DFT results

RPBE//r2SCAN+rVV10 predicts that the reaction O-SiCl3* + H2O + pyridine → O-SiCl2(OH)* + pyridine·HCl (co-reactant's ligand exchange; following O-H* + SiCl4 → O-SiCl3* + HCl; the grafted Si is bonded to one O of the surface) on α-cristobalite SiO2(101) with 4.9 single silanols per nm² (1.63 nm² cell) (remark: r2SCAN+rVV10 missed its lab check on barriers; a higher saddle may lie on the way; the saddle covers only a later part of the step; the saddle covers only part of the step) has a reverse barrier (from the adsorbed products) of 0.78 eV. HSE06-D3(BJ)//r2SCAN+rVV10 predicts that the etch step (*N)2(*NH)SiF + HF(g) + NH3(g) → (*N)(*NH)SiF2 + *NH + NH3(g) (HF breaking the Si-N back bond (to *N), with NH3 as the proton's relay) on β-phase Si<sub>3</sub>N<sub>4</sub>(0001) with mixed surface termination, 6.0 NH<sub>2</sub> plus 6.0 NH per nm² (surface area of 1.50 nm² per cell) (remark: r2SCAN+rVV10 missed its lab check on barriers; a higher saddle may lie on the way; the saddle covers only a later part of the step; the saddle covers only part of the step) has a reverse barrier (from the adsorbed products) of 0.22 eV.